PdPtHf2 (space group Amm2) by DFT (r2SCAN) → density 14.72 g/cm³, mean distance to the nearest neighbour 2.757 Å, lattice constant a 4.301 Å, lattice constant b 3.349 Å, lattice constant c 10.31 Å, mean distance from the Hf site to its 7 nearest neighbours 2.815 Å
Al3InAs2Sb2 (space group R3m) by DFT (r2SCAN) → density 4.451 g/cm³, mean distance to the nearest neighbour 2.547 Å, lattice constant a 4.270 Å, lattice constant c 41.75 Å, mean distance from the As site to its 4 nearest neighbours 2.564 Å